| Crystal | Symmetry | Method | Formation enthalpy [eV per atom] |
|---|---|---|---|
| cerium ruthenium bismuth oxide CeRuBiO | P4/nmm | PBEsol | -1.39 |